Crystal  Symmetry  Case  Method  Remark  top zone-centre optical mode [cm-1]
Cr6N  P-31m  on the lattice of Cr6O  r2SCAN  without LO-TO splitting  661
ordered In₀.₆Ga₀.₄P  I4̄m2, no. 119  -  PET-OMAD-S (machine-learned potential)  without LO-TO splitting  348
InYScAl  F-43m  -  SevenNet-0 (machine-learned potential)  without LO-TO splitting  171
ordered InP₀.₂₅As₀.₅Sb₀.₂₅  P4̄m2, no. 115  -  LDA  without LO-TO splitting  298